{"compound": "isolated Bi adatom at the A step of stepped Au(111) (square microfacet)", "method": "transition-state theory on PBEsol with r2SCAN+rVV10's prefactor", "remark": "the same calculation in r2SCAN+rVV10 missed its lab check on barriers", "Γ_hop per path for step descent at 25 °C [s⁻¹]": 12000, "Γ_hop per path for step descent at 100 °C [s⁻¹]": 520000, "Γ_hop per path for step descent at 250 °C [s⁻¹]": 3.8e+07, "Γ_hop per path for step descent at 400 °C [s⁻¹]": 4.1e+08}